[PBEsol] (11-20)-oriented rhombohedral ReCsCl6 surface (R-3), film thickness 4.7 Å: VBM depth below vacuum = 5.9 eV
[MS0] (010)-oriented orthorhombic CdMgO2 surface (Pmmn), film thickness 4.5 Å: VBM depth below vacuum = 5.0 eV